DFT results

C28H20Br2HgN8O2 (P-1), F on O's site
functional: r²SCAN+rVV10 with HSE06 band edges
remark: further charges may be stable
E_ZPL (electron capture, initial charge +1): 1.65 eV
E_rel (e⁻ capture at q = +1): 0.37 eV
mean energy of the phonons coupled to electron capture by a center of charge +1: 139 meV
classical electron capture barrier for charge state +1: 1.11 eV
free-to-bound emission peak (radiative electron capture, initial q = +1): 1.28 eV
emission linewidth at 300 K for electron capture by the +1 charge state: 0.54 eV

Ba4Zn3Al (Pmm2), (011) facet, half a plane of Ba termination above 2 Ba and ZnAl and, on the other side, half a plane of Ba termination above 2 Zn
functional: r2SCAN meta-GGA
average surface energy: 0.60 J m⁻²
directionally averaged mean tensile surface stress f: 0.1 N/m

beta-V2O5 (P21/m), (001) facet, half a plane of O termination above O, from the bulk band edges
functional: HSE06 hybrid DFT
valence band maximum below the vacuum level: 9.72 eV

Ru2Si3 (Pbcn), Va_Ru center, Wyckoff position 4c at (0, 0.04, 0.25), growth conditions giving the defect its lowest formation energy
functional: r²SCAN with HSE06 band edges
remark: further charges may be stable
defect formation energy ΔHD,q (q = +2, EF = EV): 1.10 eV
defect formation energy ΔHD,q (q = 0, EF = EV): 2.31 eV
defect formation energy ΔHD,q (q = -2, EF = EV): 3.55 eV

La3ZnAlS7 (P63), Li on Zn's site
functional: r²SCAN with HSE06 band edges
remark: further charges may be stable
(1-/1+) charge transition level above the VBM: 0.41 eV
(1-/1+) charge transition level below the CBM: 2.90 eV

YOI (P4/nmm)
functional: r²SCAN+rVV10
formation energy: -3.05 eV per atom

L12 ZrIr3 (Pm-3m), (100) facet, ZrIr termination above 2 Ir and, on the other side, 2 Ir termination above ZrIr
functional: r2SCAN meta-GGA
average surface energy: 3.09 J m⁻²
directionally averaged mean tensile surface stress f: 2.8 N/m

SrP3 (C2/m), (20-1) facet, Sr termination above Sr and 6 P, from the bulk band edges
functional: HSE06 hybrid DFT
valence band maximum below the vacuum level: 3.15 eV

Sr3AsO (Cmcm)
functional: r²SCAN+rVV10
computed monolayer band gap: 0.00 eV

BiInS3 (Pnma), Va_S center, Wyckoff position 4c at (0.5, 0.25, 0.12), growth conditions giving the defect its lowest formation energy
functional: r²SCAN+rVV10 with HSE06 band edges
remark: further charges may be stable
defect formation energy E^f for a mid-gap Fermi level: 0.35 eV

ε-NiIn (P6/mmm), (0001) facet, Ni3In termination above 2 In and, on the other side, 2 In termination above Ni3In
functional: r2SCAN meta-GGA
average surface energy: 1.24 J m⁻²
directionally averaged mean tensile surface stress f: 1.9 N/m

Tb3Cu3Sb4 (I-43d), Zr on Tb's site, in the growth that favours it most
functional: r²SCAN with HSE06 band edges
remark: further charges may be stable
defect formation energy E^f for a mid-gap Fermi level: 0.47 eV

CuP2Se (Pbca), As_Se center, at the allowed chemical potentials that minimize its formation energy
functional: r²SCAN+rVV10 with HSE06 band edges
defect formation energy E^f for a mid-gap Fermi level: 1.04 eV

Sc2O3 (Ia-3), Na migration by the interstitial mechanism, bixbyite, charge +1
functional: HSE06 hybrid DFT
migration barrier for 3D diffusion: 1.50 eV

Ca2Sb2O2Se3 (C2/m), (001) surface, ending in half a plane of Se over Sb, from the bulk band edges
functional: HSE06 hybrid DFT
valence band maximum below the vacuum level: 4.70 eV

AgInP2Se6 (P-31c), S_Se center
functional: r²SCAN+rVV10 with HSE06 band edges
no. of unpaired electrons for defect charge +1: 1
no. of unpaired electrons for defect charge 0: 0.00

Hg3TeS2 (Cc), Va_S center, 4a position with (x, y, z) = (0.39, 0.26, 0.64)
functional: HSE06 hybrid DFT
remark: further charges may be stable
(1+/2+) charge transition level above the VBM: 0.11 eV
(1+/2+) charge transition level below the CBM: 0.01 eV
(0/1+) charge transition level above the VBM: 0.12 eV
(0/1+) charge transition level below the CBM: 0.00 eV

DyOF (R-3m), Va_F center
functional: r²SCAN with HSE06 band edges
remark: further charges may be stable
no. of unpaired electrons for defect charge +1: 0.00
no. of unpaired electrons for defect charge 0: 1
no. of unpaired electrons for defect charge -1: 0.00

AlN, C_N-C_N
functional: r2SCAN meta-GGA
remark: C_N–C_N(+3) may not be converged
(2+/3+) charge transition level above the VBM: 0.47 eV

AgRh(SO4)2 (C2/m), (001) facet, half a plane of Ag termination above O
functional: r2SCAN meta-GGA
direction-averaged surface stress (tensile positive): 0.0 N/m

bulk Janus 2H-MoSeS, N_S center
functional: r²SCAN+rVV10 with HSE06 band edges
no. of unpaired electrons for defect charge 0: 1
no. of unpaired electrons for defect charge -1: 0.00

Zr7Cu4S16 (R3m, #160), substitutional samarium impurity at the copper site, site 3a at 0 0 0.29, in the growth that favours it most
functional: r²SCAN with HSE06 band edges
remark: further charges may be stable
defect formation energy ΔHD,q (q = +2, EF = EV): -1.82 eV
defect formation energy ΔHD,q (q = +1, EF = EV): -0.76 eV
defect formation energy ΔHD,q (q = 0, EF = EV): 0.32 eV

RbVO3 (Pbcm), (100) facet, Rb termination above O
functional: r2SCAN meta-GGA
Rb surface-atom displacement along the outward normal, referenced to the slab center: -0.35 angstrom

ordered Sb2Se0.75S2.25 (P-1), Va_S^{×} center, under S-rich conditions, 2i site with fractional coordinates 0.48, 0.81, 0.21
functional: r²SCAN+rVV10
formation energy before geometry optimization: 2.15 eV
ΔM_tot: 0.0 μ_B